GdO$_4$V (I4$_1$/amd); HSE; phonon mean free path at 50% cumulative lattice thermal conductivity at 300 K (BTE, HSE06): 35.9 nm; four-phonon scattering rate normalized to the total rate for heat-carrying phonons at 300 K (BTE at the HSE06 level): 6.0 %